We ran rev-vdW-DF2//r2SCAN+rVV10 on an inhibitor layer of p-toluidine (bound by toluidine → C7H8N* + ½ H2) on bare copper(111) (1.48 nm² cell) (remark: r2SCAN+rVV10 missed its lab check on layers' densities and losses) and found that its ΔE_rxn per added molecule, 4 → 4.7 nm⁻² is 0.19 eV.

When the aqueous cleavage of the Ge-O bond of Ge(OH)3-OSiH3 (a cluster model of SiGe's oxide) by two HF (3 further explicit waters, etchant at 1 mol/L, its parts already together, associative path) is calculated with LC-ωPBE-D3(BJ)/SMD//B3LYP-D4 (remark: this method missed its lab check), the Gibbs free energy of the third intermediate (adduct) relative to the separated reactants at 25 °C is 25.9 kJ mol⁻¹, the G_rel of the 4th TS (H transfer, 25 °C, zero at separated reactants) is 37.0 kJ mol⁻¹, the ΔG(separated reactants → adduct Int4) at 25 °C is 28.6 kJ mol⁻¹, the G(TS5, Ge–O cleavage) − G(separated reactants) at 25 °C is 37.7 kJ mol⁻¹ and the Gibbs energy ΔG of the post-reactive complex relative to the reactants at infinite separation (25 °C) is 11.4 kJ mol⁻¹.